First-principles data

CsCu12Se12 [Fmmm] by r2SCAN+rVV10 => minimum plasma frequency over polarization directions 0.55 eV, flat-surface solar absorptance 49 %, −ε1/ε2 at 633 nm 0.86, reflectivity R(λ = 633 nm) 53 %, T_vis (daylight, 10 nm thick film) 88 %, reflectance difference between polarizations at 633 nm 73 points
AgO [P42/mmc] by r²SCAN => minimum plasma frequency over polarization directions 2.92 eV, flat-surface solar absorptance 53 %, T_vis (daylight, 200 nm thick film) 11 %
Mo6IrSi [Pm-3], wavelength: 633, thickness: 10 by r²SCAN => minimum plasma frequency over polarization directions 3.80 eV, reflectivity R(λ = 633 nm) 67 %, −ε1/ε2 at 633 nm 0.04, lightness index L* 85, a* value 0.00, b* 2
BaMg2RhH8 [Pmmm], wavelength: 633, thickness: 10 by GGA-PBEsol => minimum plasma frequency over polarization directions 3.32 eV, spectral width of the transparent region above the lowest plasmon frequency 0.77 eV, reflectivity R(λ = 633 nm) 12 %, −ε1/ε2 at 633 nm 0.00, lightness index L* 30, a* value 16
In2NbS2 [R3m] by r2SCAN+rVV10 => minimum plasma frequency over polarization directions 1.52 eV, flat-surface solar absorptance 38 %, −ε1/ε2 at 633 nm 0.61, reflectivity R(λ = 633 nm) 64 %
NaCu2S2 [P42/m] by r2SCAN+rVV10 => minimum plasma frequency over polarization directions 0.45 eV, flat-surface solar absorptance 70 %, −ε1/ε2 at 633 nm 0.00, reflectivity R(λ = 633 nm) 24 %
Mg3Sn [I4/mmm], wavelength: 180, thickness: 10 by GGA-PBE => minimum plasma frequency over polarization directions 6.06 eV, lowest plasmon energy 11.87 eV, lightness index L* 92, photon-energy span of the hyperbolic band 0.00 eV
RbAuC4 [P6/mmm] by r2SCAN+rVV10 => minimum plasma frequency over polarization directions 0.45 eV, flat-surface solar absorptance 65 %, −ε1/ε2 at 1064 nm 3.85, reflectivity R(λ = 1064 nm) 62 %, T_vis (daylight, 10 nm thick film) 66 %, reflectance difference between polarizations at 1064 nm 81 points
BaAuGe [P63/mmc] by r²SCAN => minimum plasma frequency over polarization directions 1.55 eV, flat-surface solar absorptance 49 %, −ε1/ε2 at 633 nm 0.20, reflectivity R(λ = 633 nm) 53 %, T_vis (daylight, 10 nm thick film) 40 %, reflectance difference between polarizations at 633 nm 29 points
Heusler Pd2ZrAl [Fm-3m] by r²SCAN => minimum plasma frequency over polarization directions 4.64 eV, flat-surface solar absorptance 46 %, −ε1/ε2 at 633 nm 0.00, reflectivity R(λ = 633 nm) 38 %, daylight transmission through a film of thickness 10 nm 38 %
HgNb3S6 [P-6m2], wavelength: 555, thickness: 200 by r²SCAN => minimum plasma frequency over polarization directions 0.55 eV, ωp,mid/ωp,max (principal values) 0.90, reflectivity R(λ = 555 nm) 27 %, −ε1/ε2 at 555 nm 0.00, lightness index L* 60, a* value 8
Li2Y3O5 [C2/m], wavelength: 633, thickness: 200 by GGA-PBEsol => minimum plasma frequency over polarization directions 1.98 eV, spectral width of the transparent region above the lowest plasmon frequency 2.83 eV, reflectivity R(λ = 633 nm) 36 %, −ε1/ε2 at 633 nm 0.00, lightness index L* 52, a* value 19
La2YBi3Te2 [I4/mmm], wavelength: 633, thickness: 10 by r²SCAN => minimum plasma frequency over polarization directions 1.29 eV, reflectivity R(λ = 633 nm) 35 %, −ε1/ε2 at 633 nm 0.00, lightness index L* 72, a* value -10, b* 4
BiTh2N2 [I4/mmm], wavelength: 633, thickness: 10 by GGA-PBEsol => minimum plasma frequency over polarization directions 0.34 eV, spectral width of the transparent region above the lowest plasmon frequency 0.01 eV, reflectivity R(λ = 633 nm) 23 %, −ε1/ε2 at 633 nm 0.00, lightness index L* 62, a* value -3
Ba2Pd4Sb2S [P-3m1], wavelength: 633, thickness: 10 by GGA-PBEsol => minimum plasma frequency over polarization directions 0.50 eV, reflectivity R(λ = 633 nm) 46 %, −ε1/ε2 at 633 nm 0.21, lightness index L* 67, a* value 6, b* 10
half-Heusler MgPtSb by r²SCAN => minimum plasma frequency over polarization directions 6.26 eV, flat-surface solar absorptance 40 %, −ε1/ε2 at 633 nm 1.02, reflectivity R(λ = 633 nm) 54 %, T_vis (daylight, 10 nm thick film) 73 %, reflectance difference between polarizations at 633 nm 0 points
TaMoS4 [P3m1] by r²SCAN => minimum plasma frequency over polarization directions 0.34 eV, flat-surface solar absorptance 62 %, −ε1/ε2 at 633 nm 0.00, reflectivity R(λ = 633 nm) 29 %, T_vis (daylight, 10 nm thick film) 50 %
L12 YAl3 [Pm-3m], wavelength: 633, thickness: 10 by GGA-PBE => minimum plasma frequency over polarization directions 5.76 eV, lowest plasmon energy 14.24 eV, reflectivity R(λ = 633 nm) 64 %, −ε1/ε2 at 633 nm 0.00, lightness index L* 86, a* value -3
Sc2TaAlC2 [P63/mmc], wavelength: 633, thickness: 10 by GGA-PBEsol => minimum plasma frequency over polarization directions 1.73 eV, ωp,mid/ωp,max (principal values) 1, reflectivity R(λ = 633 nm) 51 %, −ε1/ε2 at 633 nm 0.00, lightness index L* 74, a* value 5
Mg2Hg2Al [P3], wavelength: 350, thickness: 10 by GGA-PBEsol => minimum plasma frequency over polarization directions 5.94 eV, ωp,mid/ωp,max (principal values) 0.91, photon-energy span of the hyperbolic band 0.00 eV
CaBC [P-6m2], wavelength: 633, thickness: 10 by GGA-PBEsol => minimum plasma frequency over polarization directions 4.44 eV, reflectivity R(λ = 633 nm) 26 %, −ε1/ε2 at 633 nm 0.00, lightness index L* 53, a* value 6, b* 2
Cs2Bi2O5 [P4/mmm] by r²SCAN => minimum plasma frequency over polarization directions 0.31 eV, flat-surface solar absorptance 61 %, −ε1/ε2 at 633 nm 0.00, reflectivity R(λ = 633 nm) 20 %, T_vis (daylight, 10 nm thick film) 82 %, reflectance difference between polarizations at 633 nm 9 points
rutile-type IrO2, wavelength: 633, thickness: 200 by GGA-PBEsol => minimum plasma frequency over polarization directions 3.27 eV, reflectivity R(λ = 633 nm) 20 %, −ε1/ε2 at 633 nm 0.00, lightness index L* 48, a* value 11, b* -13
MgPd2Sn [Fm-3m] by r²SCAN => minimum plasma frequency over polarization directions 7.56 eV, flat-surface solar absorptance 29 %, −ε1/ε2 at 633 nm 2.30, reflectivity R(λ = 633 nm) 74 %, T_vis (daylight, 10 nm thick film) 74 %, reflectance difference between polarizations at 633 nm 0 points
Th3GeC2 [P63/mmc], wavelength: 633, thickness: 10 by GGA-PBEsol => minimum plasma frequency over polarization directions 2.16 eV, ωp,mid/ωp,max (principal values) 1, reflectivity R(λ = 633 nm) 54 %, −ε1/ε2 at 633 nm 0.09, lightness index L* 75, a* value 4
NaCa3Ag2O6 [Cm] by r2SCAN+rVV10 => minimum plasma frequency over polarization directions 0.30 eV, flat-surface solar absorptance 67 %, −ε1/ε2 at 633 nm 0.00, reflectivity R(λ = 633 nm) 34 %
Ti2NbAu [P42/mmc], wavelength: 633, thickness: 10 by r²SCAN => minimum plasma frequency over polarization directions 2.83 eV, reflectivity R(λ = 633 nm) 69 %, −ε1/ε2 at 633 nm 0.55, lightness index L* 84, a* value 1, b* 6
K2MoGe2 [R-3], wavelength: 555, thickness: 200 by r²SCAN => minimum plasma frequency over polarization directions 0.91 eV, ωp,mid/ωp,max (principal values) 0.26, reflectivity R(λ = 555 nm) 38 %, −ε1/ε2 at 555 nm 0.00, lightness index L* 67, a* value -3
ZrSCl [Pmmn], wavelength: 633, thickness: 10 by GGA-PBEsol => minimum plasma frequency over polarization directions 0.54 eV, spectral width of the transparent region above the lowest plasmon frequency 0.30 eV, reflectivity R(λ = 633 nm) 38 %, −ε1/ε2 at 633 nm 0.00, lightness index L* 56, a* value 24
AcSbTe3S [P4/nmm], wavelength: 850, thickness: 10 by r2SCAN+rVV10 => minimum plasma frequency over polarization directions 0.25 eV, reflectivity R(λ = 850 nm) 73 %, −ε1/ε2 at 850 nm 3.94, lightness index L* 86, a* value 1, b* 6
SrGe3 [Pm-3m], wavelength: 532, thickness: 10 by GGA-PBEsol => minimum plasma frequency over polarization directions 4.95 eV, ωp,mid/ωp,max (principal values) 1, reflectivity R(λ = 532 nm) 83 %, −ε1/ε2 at 532 nm 1.79, lightness index L* 93, a* value -1